An ordered monolayer of the thiol C7H8S (R-SH → RS* + H*, R = benzyl, H* on a surface anion) on clean (001) surface of monoclinic WO3 (1.84 molecules/nm², 1 per cell) was studied in rev-vdW-DF2 (remark: not checked against measurements; protons moved, so the layer isn't quite the equation's product), where its ΔE_rxn per molecule (vs uncoated surface + gas, negative if favourable) equals -1.17 eV and its monolayer formation energy per unit area from the uncoated surface and the gas (negative if favourable) equals -2.2 eV/nm².
Within rev-vdW-DF2, an ordered monolayer of the amine C8H19N (R-NH2 → RNH2*, R = octyl) on bare θ-TaN(0001), ending in Ta (4.48 molecules per nm², 1 per cell) (remark: not checked against measurements; the uncoated surface has a lower, rebuilt form) is found to have a ΔE_rxn per molecule (vs uncoated surface + gas, negative if favourable) of -1.72 eV and a monolayer formation energy per unit area from the uncoated surface and the gas (negative if favourable) of -7.7 eV/nm².
An ordered monolayer of the amine C10H6F17N (R-NH2 → RNH2*, R = 1H,1H,2H,2H-perfluorodecyl) on bare Ir(111) (2.24 molecules per nm², 1 per cell) was studied in rev-vdW-DF2 (remark: not checked against measurements; a thicker slab probably binds a little more strongly), where its ΔE_rxn per molecule (vs uncoated surface + gas, negative if favourable) equals -2.02 eV and its monolayer formation energy per unit area from the uncoated surface and the gas (negative if favourable) equals -4.5 eV/nm².
An ordered monolayer of the carboxylic acid C7H5F9O2 (R-COOH → RCOO* + H*, R = 1H,1H,2H,2H-perfluorohexyl, H* on a surface anion) on bare wurtzite ZnO(10-10) (2.39 molecules/nm², 2 per cell) was studied in rev-vdW-DF2 (remark: not checked against measurements), where its ΔE_rxn per molecule (vs uncoated surface + gas, negative if favourable) equals -2.77 eV and its monolayer formation energy per unit area from the uncoated surface and the gas (negative if favourable) equals -6.6 eV/nm².
An ordered monolayer of the amine C12H27N (R-NH2 → RNH2*, R = dodecyl) on clean AlN(10-10) surface (2.59 molecules/nm², 2 per cell) was studied in rev-vdW-DF2 (remark: not checked against measurements; protons moved, so the layer isn't quite the equation's product), where its ΔE_rxn per molecule (vs uncoated surface + gas, negative if favourable) equals -3.43 eV and its monolayer formation energy per unit area from the uncoated surface and the gas (negative if favourable) equals -8.9 eV/nm².
An ordered monolayer of the alkyne C8H6 (R-C≡CH → RCC* + ½ H2, R = phenyl) on clean NiAl(110) surface (4.33 molecules/nm², 2 per cell) was studied in rev-vdW-DF2 (remark: not checked against measurements), where its ΔE_rxn per molecule (vs uncoated surface + gas, negative if favourable) equals -1.48 eV, its monolayer formation energy per unit area from the uncoated surface and the gas (negative if favourable) equals -6.4 eV/nm² and its substrate workfunction (WF) before SAM deposition equals 4.89 eV.
An ordered monolayer of the phosphonic acid C11H23O3P (R-PO(OH)2 → RPO3H* + ½ H2, R = undec-10-enyl) on bare TiN(100) (3.74 molecules per nm², 1 per cell) was studied in r2SCAN+rVV10 on rev-vdW-DF2 geometries (remark: not checked against measurements), where its ΔE_rxn per molecule (vs uncoated surface + gas, negative if favourable) equals -4.24 eV and its substrate workfunction (WF) before SAM deposition equals 2.80 eV.
Within r2SCAN+rVV10 on rev-vdW-DF2 geometries, an ordered monolayer of the alcohol C10H5F17O (R-OH → RO* + H*, R = 1H,1H,2H,2H-perfluorodecyl, H* on a surface anion) on clean MgO(100) surface (3.79 molecules/nm², 2 per cell) (remark: not checked against measurements; protons moved, so the layer isn't quite the equation's product) is found to have a ΔE_rxn per molecule (vs uncoated surface + gas, negative if favourable) of -1.64 eV.
An ordered monolayer of the carboxylic acid C11H5F17O2 (R-COOH → RCOO* + ½ H2, R = 1H,1H,2H,2H-perfluorodecyl) on bare Pt(111) (3.75 molecules per nm², 1 per cell) was studied in rev-vdW-DF2 (remark: not checked against measurements), where its ΔE_rxn per molecule (vs uncoated surface + gas, negative if favourable) equals -0.83 eV, its monolayer formation energy per unit area from the uncoated surface and the gas (negative if favourable) equals -3.1 eV/nm² and its substrate workfunction (WF) before SAM deposition equals 5.99 eV.
An ordered monolayer of the phosphonic acid C4H11O3P (R-PO(OH)2 → RPO3* + H2, R = butyl) on bare Ag(111) surface (4.63 molecules/nm², 1 per cell) was studied in BEEF-vdW on rev-vdW-DF2 geometries (remark: not checked against measurements), where its ΔE_rxn per molecule (vs uncoated surface + gas, negative if favourable) equals 0.61 eV and its substrate workfunction (WF) before SAM deposition equals 4.64 eV.
Within optB88-vdW on rev-vdW-DF2 geometries, an ordered monolayer of the phosphonic acid C11H25O3P (R-PO(OH)2 → RPO3H* + H*, R = undecyl, H* on a surface anion) on uncovered (110) surface of SnO2 with the rutile structure (3.11 molecules/nm², 2 per cell) (remark: not checked against measurements; sensitive to the slab's thickness; a proton has passed between the heads, so the equation gives their average form) is found to have a ΔE_rxn per molecule (vs uncoated surface + gas, negative if favourable) of -4.57 eV.
An ordered monolayer of the phosphonic acid C10H6F17O3P (R-PO(OH)2 → RPO3* + H2, R = 1H,1H,2H,2H-perfluorodecyl) on bare Rh(111) surface (2.3 molecules/nm², 1 per cell) was studied in r2SCAN+rVV10 on rev-vdW-DF2 geometries (remark: not checked against measurements), where its ΔE_rxn per molecule (vs uncoated surface + gas, negative if favourable) equals -1.76 eV and its substrate workfunction (WF) before SAM deposition equals 5.24 eV.
An ordered monolayer of the carboxylic acid C7HF5O2 (R-COOH → RCOO* + H*, R = pentafluorophenyl, H* on a surface anion) on bare GaN(10-10) (3.04 molecules per nm², 1 per cell) was studied in r2SCAN+rVV10 on rev-vdW-DF2 geometries (remark: not checked against measurements), where its ΔE_rxn per molecule (vs uncoated surface + gas, negative if favourable) equals -4.19 eV.
Within optB88-vdW on rev-vdW-DF2 geometries, an ordered monolayer of the thiol C6H5F9S (R-SH → RS* + ½ H2, R = 1H,1H,2H,2H-perfluorohexyl) on bare Cu(100) surface (2.63 molecules/nm², 1 per cell) (remark: not checked against measurements; without the metal adatoms that real thiolates bind) is found to have a ΔE_rxn per molecule (vs uncoated surface + gas, negative if favourable) of -2.05 eV.
Within rev-vdW-DF2, an ordered monolayer of the alkyne C8H6 (R-C≡CH → RCC* + ½ H2, R = phenyl) on bare Al(111) surface (4.84 molecules/nm², 2 per cell) (remark: not checked against measurements; a thicker slab binds a little more weakly) is found to have a ΔE_rxn per molecule (vs uncoated surface + gas, negative if favourable) of -0.89 eV and a monolayer formation energy per unit area from the uncoated surface and the gas (negative if favourable) of -4.3 eV/nm².
An ordered monolayer of the alkyne C8H6 (R-C≡CH → RCC* + ½ H2, R = phenyl) on bare Au(111) surface (4.58 molecules/nm², 2 per cell) was studied in BEEF-vdW on rev-vdW-DF2 geometries (remark: not checked against measurements; without the herringbone reconstruction), where its ΔE_rxn per molecule (vs uncoated surface + gas, negative if favourable) equals 0.29 eV and its substrate workfunction (WF) before SAM deposition equals 5.38 eV.
An ordered monolayer of the alkyne C10H18 (C-H* + R-C≡CH → C-CH=CHR*, R = octyl) on diamond(111) fully terminated by H, one H per top-layer C atom (5.21 molecules/nm², 2 per cell) was studied in r2SCAN+rVV10 on rev-vdW-DF2 geometries (remark: not checked against measurements), where its ΔE_rxn per molecule (vs uncoated surface + gas, negative if favourable) equals -1.91 eV.
An ordered monolayer of the phosphonic acid C6H7O3P (R-PO(OH)2 → RPO3H* + H*, R = phenyl, H* on a surface anion) on bare tetragonal SrTiO3(001), TiO2-ended (3.3 molecules/nm², 1 per cell) was studied in r2SCAN+rVV10 on rev-vdW-DF2 geometries (remark: not checked against measurements), where its ΔE_rxn per molecule (vs uncoated surface + gas, negative if favourable) equals -3.68 eV.
An ordered monolayer of the amine C4H11N (R-NH2 → RNH2*, R = butyl) on uncovered (110) surface of GeO2 with the rutile structure (3.74 molecules/nm², 2 per cell) was studied in BEEF-vdW on rev-vdW-DF2 geometries (remark: not checked against measurements; sensitive to the slab's thickness), where its ΔE_rxn per molecule (vs uncoated surface + gas, negative if favourable) equals -1.31 eV.
Within r2SCAN+rVV10 on rev-vdW-DF2 geometries, an ordered monolayer of the alkyne C20H38 (R-C≡CH → RCC* + ½ H2, R = octadecyl) on clean RuAl(110) surface (3.19 molecules/nm², 2 per cell) (remark: not checked against measurements; r2SCAN+rVV10's magnetism here may be an artefact) is found to have a ΔE_rxn per molecule (vs uncoated surface + gas, negative if favourable) of -3.80 eV and a substrate workfunction (WF) before SAM deposition of 4.82 eV.
An ordered monolayer of the phosphonic acid C12H27O3P (R-PO(OH)2 → RPO3H* + ½ H2, R = dodecyl) on bare Ti(0001) surface (3.37 molecules/nm², 1 per cell) was studied in r2SCAN+rVV10 on rev-vdW-DF2 geometries (remark: not checked against measurements; r2SCAN+rVV10's magnetism here may be an artefact; without spin, though the layer may be magnetic), where its ΔE_rxn per molecule (vs uncoated surface + gas, negative if favourable) equals -5.11 eV.
An ordered monolayer of the amine C8H19N (R-NH2 → RNH2*, R = octyl) on bare Ga2O3(010) in its β phase (2.91 molecules/nm², 2 per cell) was studied in rev-vdW-DF2 (remark: not checked against measurements; the uncoated surface has a lower, rebuilt form; includes a rearrangement of the surface), where its ΔE_rxn per molecule (vs uncoated surface + gas, negative if favourable) equals -2.30 eV and its monolayer formation energy per unit area from the uncoated surface and the gas (negative if favourable) equals -6.7 eV/nm².
Within rev-vdW-DF2, an ordered monolayer of the thiol C11H25NS (R-SH → RS* + ½ H2, R = 11-aminoundecyl) on bare Ta(110) surface (3.72 molecules/nm², 2 per cell) (remark: not checked against measurements) is found to have a ΔE_rxn per molecule (vs uncoated surface + gas, negative if favourable) of -3.76 eV, a monolayer formation energy per unit area from the uncoated surface and the gas (negative if favourable) of -14.0 eV/nm² and a substrate workfunction (WF) before SAM deposition of 5.06 eV.
An ordered monolayer of the sulfonic acid C10H5F17O3S (R-SO3H → RSO3* + H*, R = 1H,1H,2H,2H-perfluorodecyl, H* on a surface anion) on anatase-type TiO2 with a clean exposed (101) plane (3.45 molecules/nm², 2 per cell) was studied in BEEF-vdW on rev-vdW-DF2 geometries (remark: not checked against measurements), where its ΔE_rxn per molecule (vs uncoated surface + gas, negative if favourable) equals -2.30 eV.
Within rev-vdW-DF2, an ordered monolayer of the carboxylic acid C12H24O2 (R-COOH → RCOO* + ½ H2, R = undecyl) on bare Ni(111) surface (3.85 molecules/nm², 1 per cell) (remark: not checked against measurements) is found to have a ΔE_rxn per molecule (vs uncoated surface + gas, negative if favourable) of -1.71 eV, a monolayer formation energy per unit area from the uncoated surface and the gas (negative if favourable) of -6.6 eV/nm² and a substrate workfunction (WF) before SAM deposition of 5.37 eV.
An ordered monolayer of the phosphonic acid C18H39O3P (R-PO(OH)2 → RPO3H* + ½ H2, R = octadecyl) on bare W(110) surface (4.72 molecules/nm², 1 per cell) was studied in BEEF-vdW on rev-vdW-DF2 geometries (remark: not checked against measurements), where its ΔE_rxn per molecule (vs uncoated surface + gas, negative if favourable) equals -3.50 eV and its substrate workfunction (WF) before SAM deposition equals 5.07 eV.
Within rev-vdW-DF2, an ordered monolayer of the thiol C12H26S (R-SH → RS* + ½ H2, R = dodecyl) on bare tetragonal W2N(001), of the β-Mo2N type (5.46 molecules/nm², 1 per cell) (remark: not checked against measurements; the uncoated surface has a lower, rebuilt form) is found to have a ΔE_rxn per molecule (vs uncoated surface + gas, negative if favourable) of -3.17 eV and a monolayer formation energy per unit area from the uncoated surface and the gas (negative if favourable) of -17.3 eV/nm².
Within BEEF-vdW on rev-vdW-DF2 geometries, an ordered monolayer of the phosphonic acid C6H6F9O3P (R-PO(OH)2 → RPO3H* + ½ H2, R = 1H,1H,2H,2H-perfluorohexyl) on bare Ru(0001) surface (2.27 molecules/nm², 1 per cell) (remark: not checked against measurements) is found to have a ΔE_rxn per molecule (vs uncoated surface + gas, negative if favourable) of -1.56 eV and a substrate workfunction (WF) before SAM deposition of 5.23 eV.
An ordered monolayer of the alcohol C10H5F17O (R-OH → RO* + ½ H2, R = 1H,1H,2H,2H-perfluorodecyl) on bare Co(0001) surface (3.17 molecules/nm², 1 per cell) was studied in optB88-vdW on rev-vdW-DF2 geometries (remark: not checked against measurements), where its ΔE_rxn per molecule (vs uncoated surface + gas, negative if favourable) equals -1.95 eV.